r²SCAN predicts that Bi₂ScInO₆ (No. 146) has a spontaneous polarisation of 107 μC/cm², a switching barrier upper bound of 155 meV/atom, a polar well depth upper bound of 27.9 meV/atom, an ideal switching field upper bound of 56.0 MV/cm and a non-polar reference's energy above the crystal of 27.9 meV/atom.